Calculated properties

Crystal	Space group	Case	Method	Remark	Result
baddeleyite-type hafnium oxide	-	substitutional Sn on the Hf site adjacent to substitutional S on the O site, charge -1, spin 1/2, on the O site with 3 Hf at a mean 2.08 Å, about C1 symmetry, nucleus: O with 3 Hf at 2.07 to 2.12 Å, 5.01 Å from the atom with the most spin	PBEsol on HSE06 geometries	this charge is never the stable one; the sign means little, as η is near 1	e²qQ/h for ¹⁷O 0.93 MHz
an extra Ga atom in amorphous HfO2	-	charge +3, Fermi level at mid-gap, mean over cells' lowest sites	HSE06 on r2SCAN geometries	not checked against measurements; a learned potential made the glass	solution energy relative to a free Ga atom -3.51 eV
oxygen vacancy (V_O) in amorphous indium tin oxide with In:Sn = 5:1	-	averaged across sites, E_F at the CBM, relative to half the O₂ energy	DD-PBE0	a learned potential made the glass; not checked against measurements; some of its traps are shallow in r2SCAN, and may ionise in a larger cell; at some sites another trap is over 1 eV lower	defect formation energy, q = 0 3.31 eV
Li+Al co-substituted ZnO in the zinc blende structure (cation site fractions: Li 16.7%, Al 16.7%)	-	stress-free, Zn₃₂Li₈Al₈O₄₈ SQS supercell, one configuration	GGA-PBEsol	not checked against measurements	lattice parameter a 4.477 Å
polar Pca2₁ phase of ZrO₂ with 6.25 cat.% La and compensating vacancies on 1.56% of O sites	-	(001) film, +3% biaxial strain, Zr₃₀La₂O₆₃ SQS cell, homogeneous polarization switching via the tetragonal phase	r2SCAN+rVV10	not checked against measurements; the tetragonal structure is distorted; the reversed state isn't stable	barrier height to the tetragonal (t) phase 4.9 meV per formula unit
reaction of adsorbed CH₃CH₂OH with adsorbed F to give adsorbed CH₃CH₂O and adsorbed HF on Rh(111) pre-covered with 9.9 F atoms per nm²	-	surface cell area 1.01 nm²	optB88-vdW//rev-vdW-DF2	the same calculation in rev-vdW-DF2 missed its lab check on clean surfaces' barriers; it binds differently on the clean surface	change in apparent activation energy relative to the clean surface, both measured from the gas phase 0.37 eV
tantalum hemicarbide	P-3m1, no. 164	substitutional In on the Ta site	PBEsol on r2SCAN geometries	not checked against measurements	heat of solution of indium (references: bulk In and bulk Ta) 3.33 eV
single H trapped at an O vacancy in amorphous In–La–O with an In:La cation ratio of 5:1	-	-	r²SCAN	a learned potential made the glass; not checked against measurements; leaves out levels buried in the valence band; some of its traps are shallow in r2SCAN, and may ionise in a larger cell	σ of the occupied KS defect level over sites, charge -1 0.44 eV
germanium telluride	R3m, no. 160	polar rhombohedral structure, in compression along [2-1-10], other stresses relaxed	r²SCAN	-	compressive load per unit instantaneous area at 0.8% axial shortening 0.53 GPa; compressive load per unit instantaneous area at 2% axial shortening 1.27 GPa; compressive load per unit instantaneous area at 4% axial shortening 2.37 GPa; compressive load per unit instantaneous area at 6% axial shortening 3.15 GPa; compressive load per unit instantaneous area at 8% axial shortening 4.28 GPa; compressive load per unit instantaneous area at 10% axial shortening 5.64 GPa
Mo(110)-(2×1)-O (θ = 1/2, 3-fold hollow sites)	-	surface Mo atom (bonded to O and 10 Mo, and to Cl of the adsorbate; 1.0 Å below the adsorbate-free surface's top heavy atom; one of 2 alike) beside intact adsorbed HfCp2Cl2, coverage = 0.89/nm2	r2SCAN on r2SCAN+rVV10 geometries	-	ground-state Bader charge of Mo 0.41 e; Bader charge of Mo with the core hole (hole charge included) -0.02 e
glassy MgAl₂O₄	-	reaction Al-O + HF → Al-F + H-O of one molecule with one Al-O bond, one site chosen for a low-lying TS, bond length 1.76 Å, attacked Al neighbors: 4 O, leaving O neighbors: 2 Al + 1 Mg, angles to the bond: 109°, 151°	r2SCAN+rVV10	barely checked against measurements; a learned potential made the glass; other bonds change too; probably about 0.2 eV too low, to judge by coupled cluster on molecules; the search is unsure in glasses with a metal; the attacked bond doesn't fully break; a higher saddle may lie on the way	saddle-point energy (isolated molecule + pristine glass taken as zero) -0.50 eV
unsupported 7-cation-layer slab model of the (0001) surface of α-Al₂O₃ (corundum, R-3c)	-	Miller-indexed on a 4.8 × 4.8 × 13.0 Å cell, 2×2 surface supercell, no adsorbates, 1 La replacing Al per 78 Å² cell in the first subsurface cation layer	PBEsol on r2SCAN+rVV10 geometries	the same calculation in r2SCAN+rVV10 missed its lab check	energy of segregation from the slab's innermost layers (negative when energetically favourable) -1.516 eV per La
iridium	Fm-3m, no. 225	cleavage along a (111) plane doped with Se at Ir sites, 3.91 Se atoms/nm² (1 per 4 primitive surface cells), charge-neutral supercell, cleaved between atomic layers 2.22 Å apart	r²SCAN	this method missed its lab check	segregation energy per Se atom from the bulk to the relaxed fracture surface (negative for an embrittler) -2.92 eV; relative change in relaxed work of separation with respect to the pure crystal -36.3 %
pristine (111) facet of Pt	-	ordered monolayer of the phosphonic acid C11H25O4P (R-PO(OH)2 → RPO3H* + ½ H2, R = 11-hydroxyundecyl), packing density 4.28 molecules/nm², 2 per supercell	optB88-vdW on rev-vdW-DF2 geometries	this kind of calculation missed its lab check; such changes were mostly too negative; noisy by about 0.05 eV	work-function modification Δϕ due to the coating -0.75 eV
beta-Ga2O3	C2/m	K on Ga's site, charge +2, spin 2, on the Ga site with 4 O at a mean 1.84 Å, about C1 symmetry, nucleus: O with 3 Ga at 2.00 to 2.04 Å and 1 K at 2.26 Å, 3.79 Å from the atom with the most spin	HSE	a lower, rearranged state exists; the ground state is unsure	smallest-magnitude principal value of the ¹⁷O hyperfine tensor 19.8 MHz; oxygen-17 hyperfine interaction tensor eigenvalue with the middle absolute value 19.8 MHz; ¹⁷O A-tensor eigenvalue of largest magnitude -72.3 MHz; core-polarization contribution to the ¹⁷O isotropic hyperfine coupling constant 26.2 MHz
amorphous InGaZnO4	-	O atom (neighbours Ga at 1.85 Å (which has 4 O), Ga at 1.98 Å (5 O), In at 2.25 Å (5 O); 2.39 Å from the defect) at an O vacancy (charge +2; the missing O was bonded to 2 Ga and 1 Zn; nearest metals Zn at 2.1 Å, Ga at 2.4 Å, Zn at 2.9 Å, Ga at 2.9 Å and In at 3.1 Å), 1 eV broadening, energy scale calibrated to ZnO's measured peak	LAK with a full core hole on r2SCAN geometries	not checked against measurements; a learned potential made the glass	σ_peak (O K-edge absorption, 1st of 3 peaks) 1.08 Mb; σ_abs at O K-edge peak 2 of 3 0.76 Mb; maximum cross-section of the 3rd of 3 peaks in the O K-edge absorption spectrum 0.43 Mb
non-crystalline SiO₂ carrying 4.1 fluorine atoms per nm² of surface	-	surface Si atom (bonded to 4 O, and to N of the adsorbate; 3.0 Å below the adsorbate-free surface's top heavy atom) beside intact adsorbed (3-aminopropyl)triethoxysilane, coverage = 0.69/nm2	PBEsol ΔSCF on r2SCAN+rVV10 geometries	its lab check passed, but had no case like this; one small patch, and a learned potential made the glass; the surface is metastable, as it has a lower form	Si 2p3/2 BE (vs. E_vac of the adsorbate-free surface, one-point calibration to experiment) 108.99 eV; Si 2p3/2 core-level shift with respect to the substrate line -0.26 eV
clean GaAs(110)	-	band of the antisymmetric Mo-O stretch of O bonded to Ga and Mo (one mode per cell) at the reacting site after the step MoO2Cl2 → MoO2Cl* + Cl*, cell area 1.4 nm²	r2SCAN+rVV10	the product may have lower forms	mean bond distance of the stretching bonds 1.729 Å; Cartesian IFC between the bonded atoms in the bond direction 37.0 eV/Å²
non-crystalline In–Ga–Zn oxide with [In]:[Ga]:[Zn] = 2:3:1	-	In atom (neighbours O at 2.09, 2.10, 2.10 and 2.25 Å; nearest metal Ga at 3.21 Å; 2.03 Å from the defect) with the most spin in its sphere at an O vacancy with one H 3.3 Å away (charge 0; as H on metal; the missing O was bonded to 2 In, 1 Ga and 1 Zn; the metals nearest to the vacant site are In at 1.9 Å, In at 2.0 Å, In at 2.6 Å, In at 2.8 Å and Ga at 3.4 Å)	HSE06 on r2SCAN geometries	a learned potential made the glass; this form is never the stable one in HSE06	spin-up minus spin-down s-electron count in the atomic PAW sphere 0.073 electrons; spin-up minus spin-down p occupancy of the atom's PAW sphere 0.036 electrons; d-projected spin population within the atomic PAW sphere 0.014 electrons
clean β-Si₃N₄(10-10) slab	-	C atom (bonded to 2 O and C, and to Si of the surface) of intact adsorbed acetic acid, coverage = 0.76/nm2	r2SCAN ΔSCF on r2SCAN+rVV10 geometries	not checked against measurements; at best metastable, as a reacted form is lower; a bond of the surface opens	ΔE_B(C 1s) relative to C coordinated by 2 O and one C in AcOH gas -2.77 eV; C 1s BE shift due to initial-state effects (ref. C bound to 2 O and C in AcOH vapour) -0.44 eV; final-state contribution to the C 1s core-level shift relative to C bonded to 2 O and C in gas-phase AcOH -2.33 eV
wurtzite gallium nitride	-	substitutional In on the Ga site adjacent to substitutional Fe on the Ga site, charge 0, spin 5/2, about Cs symmetry, nucleus: Fe with 4 N at 1.95 to 1.98 Å, part of the defect and with the most spin	r2SCAN on HSE06 geometries	-	spin density integrated over the atom's Voronoi cell 3.986 electrons
molybdenum mononitride	Pnma, no. 62	Li diffusion by exchange with a vacancy, Mo-site substitution plus Mo vacancy, b < c < a cell convention, element-rich limits at the elemental phases or spontaneous vacancy onset, ignoring other compounds	optB86b-vdW on r2SCAN geometries	the same calculation in r2SCAN missed its lab check; the perfect host can distort, which makes this less sure; a structure wasn't relaxed in its final electronic state; diffusion in real samples may be far faster	Q with thermal equilibrium vacancies (Mo-rich limit) 3.76 eV; Q with thermal equilibrium vacancies (N-rich limit) 2.69 eV
ferroelectric Pca2_1 ZrO₂(001) film sandwiched between Ti-terminated TiN(111) electrodes under short-circuit conditions	-	8 cation planes thick, rock-salt TiN strained to fit the film, abrupt single-domain model, polarization counted from cubic fluorite, with 1 O added for each outermost cation at its top interface, polarized toward the top interface	PBEsol with a finer k-mesh on r2SCAN+rVV10 geometries	not checked against measurements; includes any change in the interface's reconstruction	uncorrected reaction energy for adding oxygen to the stoichiometric interface from O₂ at 0 K -5.13 eV per O added
pristine (111) facet of Ni	-	ordered monolayer of the thiol C6H6S (R-SH → RS* + ½ H2, R = phenyl), packing density 3.85 molecules/nm², 2 per supercell	rev-vdW-DF2	not checked against measurements	work function of the unfunctionalized surface 5.37 eV